Computed values

orthorhombic Li2B2S5 in Fmm2, orthorhombic by r²SCAN => ΔH_f -0.8 eV per atom
RbLiO in Pnma by HSE => theoretical E_g^dir 3.91 eV
hexagonal PdZn2 in P6_222, hexagonal by r²SCAN => net magnetic moment μ 0.0 μB per atom
tetragonal Mn2Ni2Al in I4/mmm, tetragonal by r²SCAN => theoretical bandgap 0.0 eV
tetragonal Nd2ScSi2 in P4/mbm, tetragonal by GGA-PBE (remark: 4f moments left out) => net magnetic moment μ 0.0 μB per atom
Na5Au(CO3)3 in P-1 by r²SCAN => net magnetic moment μ 0.0 μB per atom
tetragonal LiZnIn3P4 in P-4m2, tetragonal by HSE => theoretical E_g^dir 1.48 eV
monoclinic osmium tetroxide in C2/c, monoclinic by HSE => theoretical E_g^dir 4.80 eV